[r²SCAN] orthorhombic Sr₂CuGa₃ (Fmmm, orthorhombic): largest atomic magnetic moment = 0.06 Bohr magnetons, saturation magnetization = 0.00 T, modulus of the electron spin polarization P(EF) = 0.00 %, energy by which FM order is favored over the best competing order = -7 meV per magnetic atom
[r²SCAN] monoclinic Pr₂Rh₂Ge (C2/c, monoclinic): phonon-limited electrical resistivity at 300 K in the lowest-resistivity direction = 99.81 μΩ cm
[HSE06] hexagonal In₂Se₂S (P6₁, hexagonal): ΔEf = -0.66 eV per atom
[r²SCAN] tetragonal Cd₅SeS₄ (I4̄, tetragonal): net spin moment = 0.00 Bohr magnetons per atom
[HSE06] luzonite-type InGa₃N₄: frequency of the highest optical mode at Γ calculated with the HSE06 hybrid functional, neglecting LO–TO splitting = 684 cm-1, integrated molar absorption coefficient of the strongest IR line at the HSE06 level = 7434 km/mol per formula unit, volume-normalized sum of all IR mode intensities calculated with HSE06 = 76.03 km/mol per Å³, HSE06 intensity of the strongest IR band as a share of the total IR intensity = 99 %, HSE06 frequency of the most intense IR mode = 520 cm-1
[HSE06] rhombohedral ScAl₂CON (R3̄m, rhombohedral): volume = 11.1 Å³ per atom
[r²SCAN+rVV10] AgPt2Se2S2 (P2/m): net spin moment = 0.00 Bohr magnetons per atom
[r²SCAN] tetragonal Ca₂Co₄Ge₃P (P4mm, tetragonal): density ρ = 6.06 g/cm^3, energy above the lowest-energy combination of other phases = 0 meV/atom, cohesive energy per atom = 4.32 eV per atom, density of states at the Fermi level = 0.40 per eV per atom
[r²SCAN+rVV10] orthorhombic AgHg₂GaS₄ (Pmn2₁, orthorhombic), (110)-oriented surface: surface formation energy = 0.34 J/m^2
[r²SCAN] Cu2HgSiTeS3 (Cm): shear modulus = 27 GPa, E = 71 GPa
[r²SCAN] orthorhombic NaTa₃O₈ (Ibam, orthorhombic): net spin moment = 0.00 Bohr magnetons per atom
[TASK] Zn2NCl (Pna21): calculated smallest vertical gap minus fundamental gap at the TASK level = 0.00 eV
[at 0 K, r²SCAN] triclinic BaGa₂SiS₆ (P1, triclinic): maximum rij^S = 4.47 pm/V, maximum clamped n³r/ε (ε along the applied field) = 4.53 pm/V, constant-strain EO figure of merit n³r in the most favorable direction = 50.0 pm/V
[r²SCAN+DMFT at 600 K with a fixed double counting] orthorhombic MnNi₃Ga (Cmmm, orthorhombic), double counting: fixed, bands: r2scan, kelvin: 600, wavelength: 5000: energy gap of the paramagnetic phase in the DMFT optical-response calculation = 0.0 eV, DMFT reflectance at 5000 nm = 82 %, DMFT-calculated linear absorption coefficient for 5000 nm light = 25.9 per μm, DMFT optical spectral weight below 0.5 eV relative to band theory = 91 %, solar absorptance αs of a planar surface (DMFT) = 35.7 %, DMFT luminous transmittance of a 10 nm thick metallic film = 24 %
[an optimally tuned hybrid with spin-orbit coupling] tetragonal Cd₂SeS (I4̄2d, tetragonal): calculated band gap = 2.26 eV
[r²SCAN] tetragonal AcGe₂ (I4₁/amd, tetragonal): net spin moment = 0.00 Bohr magnetons per atom